Simulation summary

formula & case & functional & remark & ⁶⁷Zn quadrupolar coupling constant C_Q [MHz] \\
\hline
amorphous InGaZnO4 quenched at 3 K/ps & Zn atom (bonded to 4 O; 2.94 Å from the defect) at interstitial H (charge -1; as a hydroxyl; nearest metals Ga at 2.4 Å, Zn at 2.5 Å, Zn at 2.9 Å, Zn at 2.9 Å and Ga at 3.1 Å) & LAK on r2SCAN geometries & such values missed their lab check; a learned potential made the glass; metals trap two of the electrons, and in HSE06 such forms are almost never as stable as charge +1 & 36.6 \\